* rhombohedral ordered Hg<sub>0.2</sub>Cd<sub>0.8</sub>Se<sub>0.4</sub>Te<sub>0.6</sub> [R3m]: Stillinger-Weber (force field) elastic constant C<sub>44</sub> 19.69 GPa, Voigt-Reuss-Hill Poisson ratio ν<sub>VRH</sub> 0.298, polycrystalline longitudinal sound velocity 3.458 km/s, isotropic aggregate V<sub>S</sub> 1.856 km/s, θ<sub>D</sub> from the mean sound velocity 195.7 K
* tetragonal BaRhPb<sub>3</sub> [I4mm]: r2SCAN elastic constant C<sub>33</sub> 84.65 GPa, elastic constant C<sub>44</sub> 17.83 GPa, Voigt-Reuss-Hill Poisson ratio ν<sub>VRH</sub> 0.326, polycrystalline longitudinal sound velocity 2.965 km/s, isotropic aggregate V<sub>S</sub> 1.508 km/s, θ<sub>D</sub> from the mean sound velocity 163.3 K
* Zr4N4BrClI2 [Ama2]: HSE06+D3 energy relative to the Fmm2 ordering -2.730 meV atom⁻¹
* LaAu4Ge3 [P4/mmm]: HSE06 volume 20.4 Å^3/atom
* orthorhombic TiBr<sub>2</sub>Cl [Amm2], -0.5% biaxial strain parallel to (100): HSE06+D3 maximum first-shell bond length around bromine 2.595 Å, out-of-plane strain normal to (100) 0.048 %
* rutile vanadium dioxide [P4<sub>2</sub>/mnm], +1.12% [110]/[001] shear strain: HSE12s (remark: doubtful: the cells may be in different spin or electronic states, so their differences needn't come from the stated change) largest atomic spin magnetic moment 0.911 μB
* orthorhombic Cu<sub>3</sub>Ag [Pmmn], in the unit cell of Cu<sub>3</sub>In: HSE06 theoretical bandgap energy 0.00 eV
* monoclinic Ba<sub>2</sub>MnP<sub>2</sub>O<sub>8</sub> [C2/m], -1.6% biaxial strain parallel to (001): PBEsol total magnetic moment per atom 0.38 Bohr magnetons per atom